Relaxed structures from a DFT study of B on Al's site at the As core of the 90° Shockley partial in AlAs (F-43m)

They can include metastable forms and reference structures, such as a clean host or a free molecule. Learned potentials proposed many of the starting structures, and made any amorphous part.

The defect in the dipole's cell (Al287As288B, charge -3, net moment 1 μB), relaxed in r2SCAN:
576
Lattice="19.6482 -19.728 0.0167 22.0094 19.728 -0.0284 0 0 16.0645" pbc="T T T"
As 20.425 -16.852 0.039
Al 22.721 -16.021 0.029
As 15.669 -13.572 0.023
As 22.628 -13.556 0.015
Al 17.993 -12.744 0.022
As 10.988 -10.29 0.024
As 17.979 -10.275 0.013
Al 13.321 -9.447 0.007
Al 20.304 -9.448 0.009
As 20.359 -6.983 0.007
Al 15.722 -6.157 0.003
Al 29.553 -6.185 0.003
Al 8.615 -6.131 0.019
Al 22.685 -6.146 0.001
As 8.523 -3.671 0.024
As 22.841 -3.684 0
Al 3.819 -2.863 0.025
Al 18.229 -2.872 0.001
As 38.286 -0.438 0
Al 7.931 0.405 0.046
As 35.458 2.814 0.026
Al 37.777 3.686 0.018
Al 16.682 3.76 -0.008
As 30.653 6.069 0.017
As 16.748 6.2 -0.011
As 23.629 6.176 -0.012
Al 32.983 6.934 0.01
Al 19.046 7.006 -0.008
Al 25.962 6.992 -0.014
As 19.065 9.454 -0.007
As 25.996 9.458 -0.009
Al 14.462 10.213 -0.01
Al 21.364 10.287 -0.007
Al 28.328 10.276 -0.006
As 14.446 12.645 0.003
As 21.326 12.743 -0.004
As 28.301 12.744 -0.009
Al 16.73 13.489 -0.019
Al 23.631 13.571 -0.005
As 23.521 16.028 -0.002
Al 18.9 16.829 -0.01
Al 31.93 -2.965 0.145
As 3.455 -0.414 0.1
Al 1.117 0.419 0.067
Al 30.645 3.559 0.055
Al 13.976 0.615 0.254
As 32.406 -0.524 0.648
Al 11.653 0.606 1.363
As 34.75 -0.619 1.776
As 12.266 -3.583 1.861
Al 24.429 0.425 1.939
As 10.964 2.932 1.921
Al 19.26 -16.028 2.046
As 19.161 -13.564 2.03
As 26.062 -13.516 1.993
Al 14.436 -12.821 2.031
Al 21.473 -12.734 2.022
As 14.462 -10.318 2.019
As 21.459 -10.27 2.014
As 28.335 -10.26 1.992
Al 16.798 -9.471 2.021
Al 30.646 -9.491 2.002
Al 9.831 -9.418 2.033
Al 23.769 -9.424 2.01
As 30.638 -7.059 2.008
As 16.86 -6.993 2.022
As 23.827 -6.963 2.006
As 9.846 -6.917 2.025
Al 32.953 -6.335 2.046
Al 19.202 -6.166 2.014
Al 12.196 -6.071 1.956
Al 26.145 -6.123 1.999
As 5.036 -3.672 2.039
As 19.353 -3.7 2.016
As 26.301 -3.656 1.996
Al 35.155 -3.046 1.989
Al 21.702 -2.857 2
Al 14.711 -2.822 1.986
Al 28.641 -2.809 2.012
As 22.058 -0.407 1.987
As 29.202 -0.338 1.973
Al 17.554 0.406 2.028
As 4.223 2.874 2.015
As 17.764 2.869 2
As 24.68 2.883 1.975
Al 34.092 3.44 2.026
Al 20.067 3.706 2.002
Al 27.045 3.686 1.968
Al 6.484 3.763 1.971
Al 13.23 3.797 1.966
As 34.11 5.99 2.004
As 13.291 6.232 1.995
As 20.173 6.167 2.002
As 27.13 6.16 1.985
Al 8.71 7.027 1.956
Al 15.602 6.988 2
Al 22.485 7.001 2
Al 29.481 6.961 2.004
As 15.612 9.425 2.003
As 22.519 9.463 2.003
As 29.511 9.45 2
Al 17.907 10.254 2.003
Al 24.838 10.291 2.002
As 17.87 12.7 2.004
As 24.81 12.756 2.005
Al 20.153 13.554 2.005
Al 27.133 13.59 2.005
As 20.04 16.007 2.01
Al 22.32 16.852 2.004
As 21.976 19.304 2.023
As 16.95 -16.864 2.053
As 32.927 -3.934 2.108
Al 7.361 -2.794 2.068
As 15.277 -0.425 2.062
Al 4.647 0.426 2.081
Al 39.278 0.402 2.06
As 31.656 2.509 2.075
As 7.03 -0.343 2.19
B 31.271 0.317 2.194
As 11.798 -0.391 3.679
Al 11.207 -2.765 3.931
As 32.198 -0.413 3.912
Al 27.873 0.434 3.931
As 20.434 -16.854 4.047
Al 22.732 -16.02 4.041
As 15.635 -13.622 4.036
As 22.628 -13.559 4.028
Al 17.964 -12.772 4.033
Al 24.927 -12.721 4.016
As 10.987 -10.31 4.032
As 17.968 -10.301 4.024
As 24.902 -10.263 4.014
Al 20.293 -9.463 4.019
Al 13.307 -9.431 4.018
Al 27.206 -9.439 4.003
As 20.355 -6.998 4.015
As 27.233 -6.988 4.007
As 13.34 -6.93 3.995
Al 22.678 -6.15 4.008
Al 29.543 -6.194 4.014
Al 15.699 -6.136 4.027
Al 8.688 -6.017 4.036
As 29.621 -3.751 4.016
As 36.274 -3.784 4.038
As 15.812 -3.665 4.035
As 22.829 -3.692 4.001
As 8.72 -3.497 4.044
Al 3.789 -2.872 4.037
Al 18.2 -2.858 4.018
Al 25.161 -2.847 3.991
Al 31.89 -2.846 4.047
As 3.433 -0.42 4.037
As 25.516 -0.401 3.954
As 38.028 -0.434 3.99
Al 35.498 0.273 4.023
Al 1.099 0.414 4.04
Al 14.096 0.389 4.036
Al 20.933 0.417 4.017
As 35.363 2.752 4.027
As 14.321 2.864 3.961
As 21.204 2.874 4.003
As 28.158 2.881 4.004
As 7.561 3.015 4.003
Al 30.559 3.594 4.032
Al 37.707 3.626 4.018
Al 16.62 3.687 4
Al 23.537 3.708 3.993
Al 9.861 3.788 3.95
As 16.718 6.146 4.009
As 30.627 6.09 4.006
As 9.853 6.233 3.955
As 23.645 6.175 4.002
Al 32.972 6.907 4.011
Al 12.151 7.022 3.998
Al 19.022 6.977 4.01
Al 25.978 6.999 4
As 19.048 9.434 4.014
As 12.147 9.454 3.999
As 26.021 9.475 4.004
Al 14.465 10.206 4.019
Al 21.35 10.274 4.012
Al 28.356 10.312 4.009
As 14.449 12.627 4.034
As 21.31 12.732 4.015
As 28.364 12.803 4.006
Al 16.715 13.505 4.014
Al 23.615 13.561 4.011
As 23.496 16.018 4.013
Al 18.858 16.864 4.006
As 18.587 -0.414 4.074
Al 8.05 0.616 4.279
Al 10.371 0.605 5.385
As 10.978 2.941 5.937
As 16.925 -16.878 6.048
Al 19.241 -16.044 6.046
As 19.148 -13.577 6.039
As 26.058 -13.519 6.036
Al 14.446 -12.798 6.04
Al 21.462 -12.746 6.034
As 14.468 -10.305 6.022
As 21.445 -10.282 6.028
As 28.336 -10.266 6.006
Al 16.803 -9.472 6.029
Al 30.645 -9.482 6.019
Al 9.831 -9.427 6.037
Al 23.755 -9.439 6.017
As 30.639 -7.052 6.019
As 16.867 -7 6.02
As 23.798 -6.982 6.018
As 9.845 -6.925 6.038
Al 32.938 -6.267 6.032
Al 19.205 -6.172 6.02
Al 26.112 -6.153 6.012
Al 12.193 -6.074 6.022
As 32.915 -3.856 6.031
As 5.013 -3.703 6.031
As 19.354 -3.711 6.013
As 26.225 -3.698 6.011
As 12.256 -3.581 6.024
Al 21.7 -2.867 6.008
Al 28.543 -2.874 6.008
Al 7.325 -2.811 6.035
As 22.062 -0.42 6.008
As 28.83 -0.428 5.982
Al 31.19 0.329 5.973
Al 24.397 0.43 5.98
Al 39.216 0.381 6.002
As 4.213 2.877 6.036
As 17.741 2.863 6.014
As 24.664 2.886 6.011
Al 34.127 3.514 6.047
Al 13.265 3.732 5.977
Al 20.059 3.691 6.009
Al 27.016 3.704 6.02
Al 6.483 3.76 6.035
As 34.129 6.04 6.026
As 13.287 6.183 5.993
As 20.17 6.154 6.014
As 27.123 6.172 6.016
Al 8.711 7.018 5.973
Al 15.592 6.978 6.019
Al 22.485 6.988 6.011
Al 29.479 6.952 6.024
As 15.606 9.421 6.032
As 29.511 9.444 6.017
As 22.517 9.451 6.015
Al 17.9 10.258 6.022
Al 24.835 10.278 6.013
As 17.859 12.707 6.032
As 24.801 12.739 6.013
Al 20.143 13.564 6.02
Al 27.122 13.568 6.009
As 20.022 16.02 6.019
Al 22.306 16.86 6.017
As 21.964 19.314 6.011
Al 35.155 -2.961 6.073
Al 14.672 -2.8 6.062
As 6.753 -0.41 6.108
Al 4.477 0.413 6.074
Al 17.386 0.413 6.069
As 31.702 2.783 6.061
As 34.743 -0.583 6.158
As 14.997 -0.352 6.185
As 10.227 -0.407 7.684
Al 10.844 -2.789 7.938
As 15.653 -13.589 8.049
As 22.622 -13.563 8.042
Al 17.977 -12.756 8.047
Al 24.911 -12.699 8.03
As 17.969 -10.286 8.041
As 24.89 -10.252 8.027
Al 13.317 -9.451 8.032
Al 20.293 -9.458 8.036
Al 27.2 -9.45 8.014
As 13.369 -6.969 8.008
As 20.343 -6.994 8.035
As 27.217 -7.006 8.018
Al 15.72 -6.159 8.03
Al 22.665 -6.158 8.028
Al 29.526 -6.219 8.022
Al 8.616 -6.133 8.049
As 29.581 -3.785 8.011
As 15.861 -3.7 8.025
As 22.799 -3.699 8.027
Al 31.877 -2.983 8.05
Al 3.813 -2.864 8.049
Al 18.226 -2.876 8.027
Al 25.125 -2.857 8.016
As 32.168 -0.59 7.983
As 18.596 -0.433 8.019
As 25.437 -0.406 8.021
Al 20.922 0.416 8.005
Al 27.78 0.416 7.994
As 35.419 2.781 8.042
As 7.625 2.881 8.015
As 21.19 2.871 8.022
As 28.165 2.866 8.03
As 14.401 3.015 8.012
Al 23.521 3.707 8.023
Al 37.733 3.663 8.028
Al 9.879 3.774 7.951
Al 16.686 3.757 8.026
As 9.85 6.218 7.977
As 16.751 6.199 8.029
As 23.634 6.17 8.023
Al 32.974 6.928 8.032
Al 12.156 6.998 8
Al 19.049 7.005 8.024
Al 25.966 6.991 8.029
As 12.15 9.436 8.002
As 19.064 9.455 8.028
As 25.999 9.456 8.027
Al 14.45 10.247 8.032
Al 21.365 10.287 8.023
Al 28.332 10.267 8.031
As 14.416 12.687 8.048
As 21.321 12.743 8.023
As 28.304 12.738 8.023
Al 16.704 13.518 8.047
Al 23.627 13.57 8.021
As 23.514 16.027 8.017
Al 18.857 16.846 8.039
As 20.419 -16.858 8.054
Al 22.715 -16.027 8.053
As 10.985 -10.294 8.051
As 36.26 -3.778 8.096
As 8.525 -3.673 8.053
As 3.441 -0.416 8.113
As 38.185 -0.433 8.063
Al 35.79 0.304 8.15
Al 1.095 0.41 8.059
Al 7.934 0.404 8.074
Al 30.567 3.617 8.074
As 30.626 6.11 8.053
Al 13.983 0.614 8.284
Al 11.656 0.607 9.395
As 12.268 -3.582 9.893
As 26.061 -13.52 10.022
Al 21.472 -12.74 10.049
As 14.474 -10.289 10.049
As 21.449 -10.278 10.043
As 28.338 -10.265 10.019
Al 30.655 -9.498 10.025
Al 23.757 -9.442 10.04
As 30.649 -7.07 10.02
As 23.796 -6.986 10.035
Al 19.199 -6.165 10.046
Al 26.11 -6.168 10.026
Al 12.197 -6.07 9.986
As 26.219 -3.711 10.019
Al 21.682 -2.863 10.037
Al 28.535 -2.895 10.007
Al 14.714 -2.822 10.018
As 28.919 -0.455 9.953
As 21.987 -0.411 10.045
Al 24.324 0.436 10.022
Al 39.329 0.413 10.038
As 4.22 2.872 10.04
As 10.965 2.934 9.952
As 17.765 2.863 10.033
As 24.667 2.887 10.036
Al 20.068 3.7 10.036
Al 27.036 3.697 10.045
Al 6.482 3.759 9.999
Al 13.231 3.8 9.998
As 34.145 6.064 10.039
As 13.29 6.236 10.027
As 20.177 6.16 10.032
As 27.127 6.168 10.042
Al 8.711 7.024 9.985
Al 15.598 7.001 10.033
Al 22.488 6.998 10.033
As 15.604 9.444 10.038
As 29.514 9.446 10.046
As 22.522 9.461 10.032
Al 17.905 10.258 10.037
Al 24.839 10.293 10.035
As 17.869 12.701 10.043
As 24.812 12.757 10.032
Al 20.153 13.555 10.033
Al 27.136 13.589 10.035
As 20.045 16.006 10.031
Al 22.325 16.849 10.027
As 22.01 19.303 10.038
As 16.954 -16.856 10.06
Al 19.261 -16.027 10.062
As 19.162 -13.564 10.053
Al 14.464 -12.78 10.059
Al 16.808 -9.457 10.051
Al 9.831 -9.415 10.062
As 16.86 -6.985 10.053
As 9.847 -6.915 10.055
Al 32.929 -6.221 10.08
As 32.886 -3.787 10.132
As 5.037 -3.672 10.063
As 19.338 -3.702 10.051
Al 7.362 -2.794 10.095
Al 35.128 -2.849 10.088
As 34.625 -0.47 10.14
As 15.281 -0.425 10.095
Al 31.359 0.278 10.142
Al 4.644 0.425 10.095
Al 17.561 0.401 10.063
As 31.781 2.743 10.078
Al 34.196 3.547 10.052
Al 29.483 6.955 10.068
As 7.028 -0.343 10.214
As 11.798 -0.39 11.711
Al 27.788 0.393 11.92
Al 24.922 -12.736 12.047
As 24.887 -10.284 12.044
Al 27.192 -9.478 12.032
Al 13.315 -9.414 12.05
As 20.354 -6.992 12.049
As 27.196 -7.041 12.034
As 13.342 -6.918 12.029
Al 29.513 -6.306 12.028
Al 22.673 -6.154 12.043
As 29.518 -3.895 12.004
As 22.809 -3.697 12.04
Al 25.135 -2.864 12.025
Al 11.208 -2.764 11.962
As 25.45 -0.413 12.014
Al 35.914 0.38 11.969
As 28.215 2.838 12.042
As 14.318 2.864 11.993
As 21.197 2.875 12.047
As 7.559 3.017 12.034
Al 16.618 3.685 12.03
Al 23.526 3.716 12.042
Al 37.784 3.694 12.042
Al 9.861 3.791 11.982
As 16.718 6.144 12.034
As 9.854 6.238 11.988
As 23.642 6.182 12.042
Al 32.99 6.94 12.045
Al 12.153 7.031 12.031
Al 19.022 6.971 12.038
Al 25.974 7.011 12.044
As 19.054 9.425 12.038
As 12.149 9.466 12.033
As 26.02 9.484 12.043
Al 14.458 10.25 12.045
Al 21.354 10.272 12.039
Al 28.358 10.314 12.049
As 21.319 12.729 12.038
As 28.364 12.805 12.041
Al 16.72 13.529 12.045
Al 23.621 13.562 12.039
As 23.507 16.019 12.036
Al 18.894 16.851 12.041
As 20.43 -16.852 12.072
Al 22.73 -16.025 12.069
As 15.68 -13.565 12.064
As 22.624 -13.566 12.058
Al 17.999 -12.742 12.062
As 10.991 -10.287 12.067
As 17.983 -10.277 12.056
Al 20.304 -9.453 12.052
Al 15.703 -6.129 12.061
Al 8.689 -6.015 12.068
As 36.29 -3.756 12.057
As 15.812 -3.661 12.071
As 8.72 -3.495 12.075
Al 3.798 -2.871 12.064
Al 18.2 -2.858 12.06
As 3.455 -0.418 12.062
As 18.576 -0.414 12.124
As 38.266 -0.421 12.062
Al 1.129 0.421 12.055
Al 14.096 0.389 12.069
Al 20.917 0.42 12.086
As 35.474 2.841 12.057
Al 30.647 3.562 12.096
As 30.653 6.071 12.077
As 14.435 12.687 12.058
Al 31.751 -3.019 12.172
Al 8.046 0.616 12.308
As 31.31 -0.599 12.612
Al 10.368 0.605 13.417
As 29.017 -0.578 13.796
As 28.341 -10.263 14.043
Al 26.108 -6.183 14.044
As 26.203 -3.732 14.039
Al 28.523 -2.983 14.002
As 34.895 -0.468 13.996
As 10.974 2.942 13.969
As 17.735 2.863 14.047
As 24.68 2.89 14.044
Al 13.262 3.733 14.01
Al 20.05 3.694 14.046
Al 27.04 3.697 14.023
As 13.285 6.186 14.026
As 20.166 6.156 14.047
As 27.131 6.167 14.047
Al 8.713 7.02 14.009
Al 15.59 6.978 14.04
Al 22.477 6.996 14.045
As 15.607 9.422 14.042
As 22.515 9.457 14.048
Al 17.907 10.246 14.043
Al 24.832 10.286 14.047
As 17.879 12.691 14.039
As 24.801 12.746 14.047
Al 20.162 13.552 14.048
Al 27.122 13.574 14.042
As 20.06 16.008 14.045
As 16.958 -16.851 14.092
Al 19.269 -16.027 14.087
As 19.164 -13.563 14.076
As 26.059 -13.518 14.071
Al 14.504 -12.738 14.071
Al 21.475 -12.741 14.069
As 14.492 -10.26 14.057
As 21.449 -10.278 14.063
Al 30.652 -9.477 14.061
Al 9.831 -9.421 14.075
Al 16.826 -9.446 14.064
Al 23.757 -9.444 14.051
As 16.879 -6.98 14.056
As 23.794 -6.99 14.052
As 30.65 -7.042 14.062
As 9.844 -6.921 14.074
Al 32.952 -6.255 14.094
Al 19.217 -6.16 14.059
Al 12.193 -6.071 14.058
As 32.922 -3.818 14.143
As 5.013 -3.698 14.065
As 19.365 -3.701 14.055
As 12.254 -3.579 14.058
Al 21.712 -2.86 14.057
Al 35.158 -2.926 14.054
Al 7.326 -2.809 14.068
Al 14.67 -2.8 14.098
As 6.753 -0.408 14.143
As 22.083 -0.414 14.068
Al 4.476 0.415 14.112
Al 17.377 0.415 14.112
Al 24.426 0.432 14.055
Al 39.373 0.425 14.057
As 31.948 2.815 14.133
As 4.208 2.879 14.07
Al 34.288 3.67 14.074
Al 6.481 3.76 14.068
As 34.192 6.147 14.06
Al 29.489 6.943 14.071
As 29.514 9.439 14.057
Al 22.34 16.855 14.05
As 22.065 19.317 14.06
As 14.991 -0.351 14.221
Al 32.633 0.428 14.395
As 10.223 -0.406 15.717
As 13.371 -6.966 16.045
As 36.303 -3.799 16.042
Al 10.842 -2.788 15.973
As 25.657 -0.403 16.01
Al 20.928 0.42 16.049
Al 28.094 0.413 15.979
Al 35.967 0.377 15.979
As 7.623 2.882 16.05
As 28.234 2.868 16.007
As 14.398 3.015 16.044
Al 23.521 3.714 16.045
Al 9.877 3.774 15.985
As 9.849 6.218 16.013
Al 12.155 6.998 16.036
As 12.149 9.438 16.045
Al 24.917 -12.691 16.066
As 24.901 -10.24 16.062
Al 27.212 -9.434 16.051
As 27.242 -6.982 16.055
As 15.863 -3.697 16.061
As 29.619 -3.727 16.053
Al 25.18 -2.841 16.058
As 18.6 -0.428 16.058
As 21.19 2.876 16.053
